- polar orthorhombic HfO<sub>2</sub> (space group Pca2<sub>1</sub>, #29), O<sub>i</sub>-Si<sub>Hf</sub> pair, charge -1, spin 1/2, about C1 symmetry, nucleus: Hf with 8 O at 2.08 to 2.36 Å, 2.13 Å from the atom with the most spin: r2SCAN on HSE06 geometries (remark: this charge is never the stable one; the electron may be partly the host's own; the isotropic part lacks core polarization) ¹⁷⁷Hf Fermi contact hyperfine interaction -18.1 MHz, ¹⁷⁷Hf anisotropic hyperfine parameter b (A∥ = a + 2b) -0.63 MHz